| Crystal | Symmetry | Case | Theory | Result |
|---|---|---|---|---|
| BaTiAs2O8 | P-3 | - | r2SCAN | median optical transition energy 8.510 eV |
| CoCu4Al5 | C2/m | (010) surface, film 8.0 angstroms in thickness | HISS | theoretical electronic band gap 0.00 eV |
| YAg8Al4 | C2/m | substitutional Li impurity at the Ag site (LiAg) (12-fold site), 1 of 16 replaced | PBEsol | lattice parameter a 10.57 Å; cell parameter along the b axis 9.123 Å; c-axis length 5.293 Å; mean dopant-site bond length (CN = 12) 2.849 Å; ΔV/V (per-atom volumes) -0.591 % |
| VWRu6 | P-6m2 | neutral W on the Ru site (W_Ru) (site 2 of 2), 24-atom supercell | HSE06 | electronic DOS in a window of about ±0.4 eV centered on the Fermi energy 0.755 states/eV per atom |